Computed values

r2SCAN+rVV10 gives HgCl$_2$ (No. 156) (at the lattice parameters of HgBr$_2$) (remark: without LO-TO splitting) a highest Γ-point phonon frequency of 198 1/cm.
GGA-PBEsol gives AlGa$_2$InP$_4$ (No. 82) (remark: without LO-TO splitting) a highest Γ-point phonon frequency of 419 1/cm.
PBEsol+U predicts that SbOBr (No. 129) (remark: without LO-TO splitting) has a highest Γ-point phonon frequency of 476 1/cm.
LDA predicts that cubic ReO$_3$ (remark: without LO-TO splitting) has a highest Γ-point phonon frequency of 743 1/cm.